Calculated properties

Formula; Space group; System; Method; Remark; Result
Ta3NbCo12; P-6m2; -; OFR2; -; density of states within about 0.4 eV of the Fermi level 0.987 states/eV per atom
Ba3Pd4Zn4; I-42m, no. 121; Au replacing Zn, 1/12 substitution; r²SCAN; -; density of states within about 0.4 eV of the Fermi level 0.525 states/eV per atom
NiCo2Ge2; Pmma; In substituting for Ge (9-fold site), 1 in 12; HSE06; -; density of states within about 0.4 eV of the Fermi level 0.327 states/eV per atom
Sr4CaAl9; R-3m; -; PBEsol; -; density of states within about 0.4 eV of the Fermi level 0.460 states/eV per atom
TiCo; Pm-3m; -; PBEsol; -; "density of states within about 0.4 eV of the Fermi level 1.133 states/eV per atom; spin polarisation near the Fermi level 11.90 %; largest spin moment on one atom 0.768 μB"
RhSn2; I4/mcm; -; r²SCAN; -; density of states within about 0.4 eV of the Fermi level 0.353 states/eV per atom
Rh2NiSn; Fm-3m, no. 225; Cu replacing Ni, 1/8 substitution; PBEsol; -; "density of states within about 0.4 eV of the Fermi level 1.138 states/eV per atom; spin polarisation near the Fermi level -41.28 %; net spin moment of the cell 6.923 μB; largest spin moment on one atom 0.608 μB"
A15 V3Pt; -; W replacing vanadium, 1/24 substitution; SG4; -; density of states within about 0.4 eV of the Fermi level 1.227 states/eV per atom
MnAgAl2; P4/mmm, no. 123; Cu replacing Mn, 1/8 substitution; r²SCAN; -; "density of states within about 0.4 eV of the Fermi level 0.322 states/eV per atom; spin polarisation near the Fermi level -10.68 %; net spin moment of the cell 20.2 μB; largest spin moment on one atom 3.194 μB"
Au3In4Sn2; I-4m2, no. 119; neutral C in an interstitial position, 45 atoms per supercell; PBEsol; -; density of states within about 0.4 eV of the Fermi level 0.355 states/eV per atom
InSe; Pmmn, no. 59; Cd replacing In (6-fold site), 1/12 substitution; r²SCAN; -; density of states within about 0.4 eV of the Fermi level 0.120 states/eV per atom
Sn2S3Te; Pm, no. 6; -; r2SCAN+rVV10; -; density of states within about 0.4 eV of the Fermi level 0.152 states/eV per atom
TaWMoP3; P-6m2, no. 187; -; rev-vdW-DF2; -; density of states within about 0.4 eV of the Fermi level 0.431 states/eV per atom
PtNiSi; P4/nmm, no. 129; -; r²SCAN; -; density of states within about 0.4 eV of the Fermi level 0.163 states/eV per atom
Ba3Ag2; R-3, no. 148; -; BLYP; -; density of states within about 0.4 eV of the Fermi level 0.904 states/eV per atom
Ti5Al11; P4mm; -; HSE06; -; density of states within about 0.4 eV of the Fermi level 0.310 states/eV per atom
Ag2V3S6Se; P31m, no. 157; neutral Se antisite on the Ag site, 36 atoms per supercell; LDA; doubtful: the cells may differ in a second way, such as a distortion that only some of them made, so their differences needn't come from the stated change; density of states within about 0.4 eV of the Fermi level 0.480 states/eV per atom
Ti3Mn2; P4/mmm, no. 123; Ni replacing Mn (site 1 of 2), 1/16 substitution; r²SCAN; doubtful: the cells may be in different spin or electronic states, so their differences needn't come from the stated change; "density of states within about 0.4 eV of the Fermi level 0.952 states/eV per atom; spin polarisation near the Fermi level -47.54 %; net spin moment of the cell 9.893 μB"
Ca3In12Sn; P4/mmm, no. 123; -; vdW-DF3-opt2; -; density of states within about 0.4 eV of the Fermi level 0.498 states/eV per atom
NiAgCu2Al6; Cm, no. 8; -; optB88-vdW; -; density of states within about 0.4 eV of the Fermi level 0.247 states/eV per atom
La3HfSb5; P63/mcm, no. 193; Y replacing La, 1/12 substitution; HSE06; -; density of states within about 0.4 eV of the Fermi level 0.246 states/eV per atom
Au5Cu3Sn8; P3m1, no. 156; neutral Au self-interstitial, 48 atoms per supercell; r²SCAN; -; density of states within about 0.4 eV of the Fermi level 0.323 states/eV per atom
Sc3Te4; Pbam; neutral Te vacancy (4-fold site), 28-atom cell; r²SCAN; -; density of states within about 0.4 eV of the Fermi level 0.499 states/eV per atom
Y12Ni6Sn; Im-3, no. 204; -; r2SCAN+rVV10; -; density of states within about 0.4 eV of the Fermi level 0.782 states/eV per atom